{"formula": "CaY2O4", "sg": "Fd-3m", "case": "vanadium dopant on an Y site, substitution level 1/16", "xc": "r²SCANh", "remark": "doubtful", "computed widest gap in the density of states around EF [eV]": 2.506}